Simulation summary

Compound  Symmetry  experiment  Theory  Shear modulus of elasticity [GPa]  Young's modulus (Y) [GPa]  Poisson's ratio ν  Calculated density [g cm⁻³]  Bulk modulus (K) [GPa]  Universal anisotropy factor AU
Heusler ScPt2In  -  -  r²SCAN  27.5  78.0  0.42  13  158  18
Ti-Pd-In-Al compound Ti2Pd2InAl  P-6m2  -  r²SCAN  46.3  125  0.35  7.59  133  0.93
Sc-Ru-Al compound ScRu6Al5  Immm  -  r²SCAN  98.7  255  0.29  7.89  205  0.12
HfP2Se6  R3  -  r²SCAN+rVV10  13.5  32.7  0.21  4.91  16.7  1.9
erbium chromium germanide (ErCr6Ge6)  Amm2  -  r²SCAN  83.0  189  0.14  7.47  83.6  0.19
Ba3Pt2As4  C2/m  -  r²SCAN+rVV10  32.0  82.8  0.29  7.79  65.0  0.45
Ca-Mg-Zn compound Ca2Mg4Zn3  C2/m  -  r²SCAN  21.3  53.8  0.26  2.99  37.3  0.48
La-Cu compound LaCu2  P6/mmm  -  r²SCAN  17.2  47.7  0.39  7.13  70.1  0.34
monoclinic wolframite-type CuWO4  P2/c  CuWO4 (P-1): density = 7.5 g/cm³ (298 K), bulk modulus = 139 GPa  r²SCAN  59.6  157  0.32  7.94  132  1.0
cobalt gallium germanide (Co3Ga2Ge2)  Immm  -  r²SCAN  75.5  195  0.29  8.43  152  0.16
Sn2O(C4O4)·H2O  C2/m  -  r²SCAN+rVV10  15.9  41.7  0.31  3.71  28.4  3.3
As2 Ni8 Si1  C2/m  -  r²SCAN  50.8  140  0.38  8.57  190  1.6